Simulation summary

[SevenNet-0 (machine-learned potential)] ordered In0.875Ga0.125P0.125As0.875 (P1), neutral indium vacancy (site 2 of 7), 32-atom simulation cell, with respect to the elemental phases: formation energy = 1.7 eV
[r2SCAN+SOC] Si6CGe5 (Pm), neutral silicon vacancy (site 2 of 6), 24-atom simulation cell, with respect to the elemental phases (remark: doubtful: it includes the strain energy of another functional's geometry): formation energy = 2.5 eV
[PET-MAD-S 1.6 (machine-learned potential)] Sc5PtNi4 (P4/mmm), neutral platinum-on-scandium antisite defect (site 2 of 3), 40-atom simulation cell, with respect to the elemental phases: formation energy = -0.2 eV
[DFT-LDA] Sr3Mg4Y (P4/mmm), neutral yttrium vacancy, 32-atom simulation cell, with respect to the elemental phases (remark: doubtful: it includes the strain energy of another functional's geometry): formation energy = 1.4 eV
[optPBE-vdW] BaRhAl6 (P4/mmm), neutral Al vacancy (next to 3 Al and 2 Rh), 32-atom cell, from the pure elements (remark: doubtful): formation energy = 2.2 eV
[GGA-PBEsol] Rh3Co (P6_3/mmc), neutral rhodium-on-cobalt antisite defect, in the cobalt-rich limit, using a cell of 24 atoms: formation energy = 0.0 eV
[OFR2] GaAl6P3As4 (P-1), neutral P vacancy (site 2 of 2), 28-atom cell, from the pure elements (remark: doubtful: it includes the strain energy of another functional's geometry): formation energy = 0.9 eV
[GGA-PBEsol] YPtSi (Pnma), neutral platinum vacancy, 24-atom simulation cell, with respect to the elemental phases: formation energy = 3.2 eV
[mBEEF] CoGa5 (I4/mcm), neutral boron interstitial, in the cobalt-rich limit, using a cell of 24 atoms (remark: doubtful: it includes the strain energy of another functional's geometry): formation energy = 1.5 eV
[r2SCAN+D3(BJ)] TiTaMo2 (P4mm), neutral Ti-on-Mo antisite (8-fold site), 32-atom cell, from the pure elements (remark: doubtful: it includes the strain energy of another functional's geometry): formation energy = 0.1 eV
[GGA-PBEsol] Sr3Ir4Sn4 (I-42m), neutral tin-on-strontium antisite defect, 33-atom simulation cell, with respect to the elemental phases: formation energy = 2.2 eV
[r2SCAN+rVV10] Ti3VMn4 (P4/mmm), neutral vanadium-on-titanium antisite defect (site 1 of 2), 32-atom simulation cell, with respect to the elemental phases: formation energy = -0.3 eV